[PBEsol on HSE06 geometries] c-boron nitride, chromium dopant on a boron site, charge 0, spin 3/2, about C2v symmetry, nucleus: B with 4 N at 1.53 to 1.58 Å, 2.66 Å from the atom with the most spin, mean of 4 alike (remark: the sign means little, as η is near 1): ¹¹B quadrupolar coupling constant CQ = -0.21 MHz